compound; case; method; remark; ⁶⁷Zn quadrupole coupling C_Q (eQV_zz/h) [MHz]; asymmetry parameter of the nuclear quadrupole interaction
amorphous InGaZnO4 generated with a cooling rate of 270 K/ps; "Zn atom (bonded to 4 O; 3.91 Å from the defect) at interstitial H (charge -1; as a hydroxyl; nearest metals Ga at 2.3 Å, Ga at 2.3 Å, Zn at 2.4 Å, Zn at 2.5 Å and In at 3.2 Å)"; r2SCAN meta-GGA; "such values missed their lab check; a learned potential made the glass; metals trap two of the electrons, and in HSE06 such forms are almost never as stable as charge +1; includes a lasting rearrangement of the glass"; -30.1; 0.24